| crystal | symmetry | functional | remark | ΔE_f [eV/atom] | measured |
|---|---|---|---|---|---|
| MgCd3Se4 | R-3m | PBEsol | - | -0.66 | - |
| Pb2SbNbO6 | Amm2 | MACE-MPA-0 (machine-learned potential) | - | -1.79 | - |
| Al3GaO6 | Cm | MACE-MPA-0 (machine-learned potential) | - | -2.87 | - |
| Ge3C | Cm | r2SCAN+rVV10 | doubtful: it includes the strain energy of another functional's geometry | 0.53 | - |
| Mg4CaSrSb4 | P2/m | PBEsol | - | -0.74 | - |
| TiSnSr2O6 | Fm-3m | PBE | doubtful: it includes the strain energy of another functional's geometry | -2.64 | - |
| ZnSn2Te3 | P-3m1 | vdW-DF-cx | - | -0.26 | - |
| ZnTe | F-43m | PBE | - | -0.47 | formation enthalpy = -28.1 kcal/mol (298 K) |